First-principles data

zinc-blende aluminum arsenide (F-43m, cubic); HSE03; calculated smallest valence-to-conduction band gap at the same k-point 2.659 eV [experimental value: smallest direct gap = 3.13 eV]
zinc-blende indium phosphide, +2% (111) biaxial strain; PBEsol; energy relative to the unstrained structure 8.467 meV atom⁻¹; mean in-plane stress σ_∥ (positive = tensile) 2.613 GPa; hole effective mass (harmonic mean over directions) 0.093 m0 [experimental value: unstrained InP (F-43m): hole mass = 0.6 m_e (300 K)]
ordered Nb0.5Ta0.5Mo (Cmmm, orthorhombic); PBEsol; volume per atom 16 Å^3/atom
rock-salt titanium nitride (Fm-3m, cubic); r2SCAN (remark: without LO-TO splitting); highest optical phonon frequency at Γ 523 cm⁻¹